Calculated properties

Crystal  Space group  Theory  Bulk modulus B0 [GPa]
Bi2Sc6Se11S  Pm  PET-OMat-S (machine-learned potential)  52
Ta3Si5Ge  C2  r²SCAN  190